DFT results

CaF2 (I4/mmm), neutral H interstitial, under +1.5% of biaxial strain in the (001) plane, 24-atom cell, Ca-rich | PBEsol | formation energy: 2.47 eV
RhF3 (R-3c), neutral Rh vacancy, 32-atom cell, Rh-rich | r2SCAN (remark: doubtful: it includes the strain energy of another functional's geometry) | formation energy: 4.75 eV
tetragonal K3NbO8 (I-42m), neutral vacant oxygen site (VO) (3-fold site), 24-atom cell, from the pure elements | AM05 (remark: doubtful: it includes the strain energy of another functional's geometry) | formation energy: -0.03 eV
tetragonal AgBr2Cu (P-4m2), neutral silver on the copper site (AgCu), 32-atom cell, from the pure elements | PET-OMat-S (machine-learned potential) | formation energy: -0.22 eV
wurtzite aluminum monophosphide, neutral aluminum on the phosphorus site (AlP), 36-atom cell, Al-rich | PBEsol (remark: doubtful) | formation energy: 3.13 eV
triclinic SSe3Sn2 (P-1), neutral sulfur on the selenium site (SSe) (site 2 of 3), 24-atom cell, from the pure elements | PET-OMAD-S+D3(BJ) (machine-learned potential) | formation energy: -0.28 eV
monoclinic InN4Sc2Y (C2/m), neutral vacant nitrogen site (VN) (next to 2 In, 3 Sc and 1 Y), 32-atom cell, from the pure elements | PBE | formation energy: 2.19 eV
rhombohedral AlBe2GaIr4 (R-3m), neutral beryllium on the gallium site (BeGa), 32-atom cell, from the pure elements | PET-MAD-S 1.6 (machine-learned potential) | formation energy: 0.06 eV
HfZrTiN3 (P3m1), neutral N vacancy (next to 3 Hf and 3 Ti), 24-atom cell, from the pure elements | PET-OMAD-S (machine-learned potential) | formation energy: 3.16 eV
rhombohedral C3Hf2NZr2 (R-3m), neutral vacant nitrogen site (VN), 32-atom cell, from the pure elements | PBEsol | formation energy: 3.68 eV
tetragonal Cu2Ge2Sr (I4/mmm), neutral vacant copper site (VCu), 25-atom cell, from the pure elements | PBE (remark: doubtful: it includes the strain energy of another functional's geometry) | formation energy: 0.76 eV
tetragonal AlRhRu (I4mm), neutral vacant rhodium site (VRh), 27-atom cell, from the pure elements | PET-MAD-S 1.6 (machine-learned potential) | formation energy: 1.88 eV
rhombohedral LiNaNb2O6 (R3), neutral lithium on the sodium site (LiNa), 40-atom cell, from the pure elements | PBEsol | formation energy: -0.28 eV
orthorhombic Mo2ReS8Ta (Pmm2), neutral rhenium self-interstitial (Re_i), 24-atom cell, from the pure elements | PET-MAD-S 1.6 (machine-learned potential) (remark: doubtful: it includes the strain energy of another functional's geometry) | formation energy: 4.07 eV
MgZn3S2Se2 (Amm2), neutral Se-on-Mg antisite, 32-atom cell, from the pure elements | PBEsol | formation energy: 4.25 eV
ThSiS (I4/mmm), neutral Si vacancy, 30-atom cell, from the pure elements | PBEsol (remark: doubtful) | formation energy: 1.71 eV
trigonal N2NbTa (P-3m1), neutral vacant nitrogen site (VN) (next to 6 Nb), under +1.2% of biaxial strain in the (0001) plane, 32-atom cell, from the pure elements | PET-OMat-S (machine-learned potential) | formation energy: 1.95 eV
rhombohedral Ge2Si3 (R3m), neutral vacant germanium site (VGe) (site 1 of 4), 40-atom cell, Ge-rich | PBEsol (remark: doubtful: it includes the strain energy of another functional's geometry) | formation energy: 3.32 eV
trigonal CGa2O (P3m1), neutral vacant carbon site (VC), 36-atom cell, from the pure elements | PET-OMat-S (machine-learned potential) | formation energy: -0.59 eV
trigonal Al2Mg (P-3m1), neutral vacant magnesium site (VMg), 24-atom cell, Al-rich | PBEsol | formation energy: 0.83 eV
monoclinic AsCa2Mg4N3 (Cm), neutral calcium self-interstitial (Ca_i), 50-atom cell, from the pure elements | r2SCAN (remark: doubtful: it includes the strain energy of another functional's geometry) | formation energy: 2.20 eV
trigonal As2Ge2Te5 (P-3m1), neutral fluorine at an interstitial site (F_i), 36-atom cell, from the pure elements | rev-vdW-DF2 | formation energy: -1.82 eV
orthorhombic F8Mg3Zn (Pmmm), neutral zinc on the magnesium site (ZnMg) (site 2 of 3), 36-atom cell, from the pure elements | SevenNet-0+D3(BJ) (machine-learned potential) | formation energy: 3.81 eV
orthorhombic Al2LuO6Y (Imm2), neutral vacant aluminum site (VAl), 40-atom cell, from the pure elements | SevenNet-l3i5 (machine-learned potential) | formation energy: 11.54 eV